Computed values

We ran GGA-PBEsol on LaCo2B2 in I4/mmm (+1% uniaxial strain along [001]) and found that its mean transverse strain is -0.206 %. We ran GGA-PBEsol on WC-type molybdenum phosphide (-0.5% axial strain in the [11-20] direction) and found that its mean transverse strain is 0.127 %. When cooperite (platinum(II) sulfide) (+1% axial strain in the [001] direction) is calculated with GGA-PBEsol, the mean transverse strain is -0.504 %. We ran r²SCAN on B$_2$NP in P-4m2 (-1% axial strain in the [001] direction) and found that its mean transverse strain is 0.204 %. We ran GGA-PBEsol on GaAlN$_2$ in P4/mmm (-2% axial strain in the [001] direction) and found that its mean transverse strain is 0.649 %. When ZrSiC$_2$ in P3m1 (-1.2% axial strain in the [11-20] direction) is calculated with r²SCAN, the mean transverse strain is 0.334 %. We ran PBE+D3(BJ) on brucite MgH$_2$O$_2$ (-1% axial strain in the [11-20] direction) and found that its mean transverse strain is 0.202 %. We ran r²SCAN on theta-TaN in P-6m2 (+4.5% uniaxial strain along [0001]) and found that its mean transverse strain is -0.668 %. We ran GGA-PBEsol on delta-Al3Ni2 in P-3m1 (+3% uniaxial strain along [0001]) and found that its mean transverse strain is -0.546 %. We ran GGA-PBEsol on wurtzite indium nitride in P6$_3$mc (+3.6% axial strain in the [11-20] direction) and found that its mean transverse strain is -1.187 %. We ran GGA-PBEsol on rhombohedral aluminum carbide (+1.5% axial strain in the [0001] direction) and found that its mean transverse strain is -0.170 %. We ran r²SCAN on K2PdBr4 in P4/mmm (+1% uniaxial strain along [001]) and found that its mean transverse strain is -0.191 %. We ran r²SCAN on TiSiC$_2$ in P3m1 (+0.75% axial strain in the [11-20] direction) and found that its mean transverse strain is -0.234 %. We ran GGA-PBEsol on B2AsSb in R3m (+3% uniaxial strain along [0001]) and found that its mean transverse strain is -0.334 %. We ran GGA-PBEsol on GaBAs2 in P-4m2 (-1.2% uniaxial strain along [110]) and found that its mean transverse strain is 0.415 %.